Calculated properties

SevenNet-l3i5 (machine-learned potential) predicts that CdPb₃SeTe₃ in R3m, #160 has a formation energy of -0.43 eV per atom.